Computed values

Crystal	System	Theory	Remark	P_ind normal to the film (E = 1 MV/cm, softer sense) [μC/cm2]	ESD (1 MV/cm, field normal to film, softer sense) [J/cm³]
CaTiO3 crystallized in a perovskite lattice	(001) film at -3% biaxial strain, space group Pm, pseudocubic axes a ≤ b, single domain at 0 K and fixed strain	r2SCAN+rVV10 with PBEsol's Born charges and ε∞	this method missed its lab check; the cell is polar, so this may be a frozen ferroelectric's response; r2SCAN+rVV10 missed a lab check of how strain shifts anatase's soft mode; r2SCAN+rVV10 overestimates undoped CaTiO3's permittivity	4.21	2.21
4-formula-unit SrTiO3 perovskite supercell with 1 Hf substituted for Ti	(001) film, -1% biaxial strain, space group P1, pseudocubic axes with a ≤ b, single domain, T = 0 K, constant strain	DFT (LDA)	the same calculation in r2SCAN+rVV10 missed its lab check; functionals give different space groups; for one orientation of the dopants; the cell is polar, so this may be a frozen ferroelectric's response; r2SCAN+rVV10 missed a lab check of how strain shifts anatase's soft mode; omits the quantum motion that keeps real SrTiO3 non-polar	5.29	2.92
rutile-phase TiO2 with 1 substitutional Ge on the Ti sublattice per 8-formula-unit supercell	(001) film at +2% biaxial strain, space group P1, the ideal rutile cell's axes a ≤ b, single domain at 0 K and fixed strain	DFT-PBEsol	the same calculation in r2SCAN+rVV10 missed its lab check; functionals disagree on whether it's polar; the cell is polar, so this may be a frozen ferroelectric's response; r2SCAN+rVV10 missed a lab check of how strain shifts anatase's soft mode; undoped rutile TiO2 comes out much too soft	17.27	7.57
rutile TiO2 with 2 Ti replaced by Y and 1 oxygen vacancy in a supercell of 8 formula units	lowest arrangement found, (110) film clamped to the lattice of SnO2, space group Imm2, the ideal rutile cell's axes a ≤ b, single domain at 0 K and fixed strain	DFT (LDA)	the same calculation in r2SCAN+rVV10 missed its lab check; for one orientation of the dopants; r2SCAN+rVV10 missed a lab check of how strain shifts anatase's soft mode; undoped rutile TiO2 comes out much too soft	1.19	0.60